CaMg7 (#187) by HSE06 (remark: doubtful: it includes the strain energy of another functional's geometry) -> ΔE_mix vs. P63/mmc Mg and P63/mmc Ca 13.73 meV/atom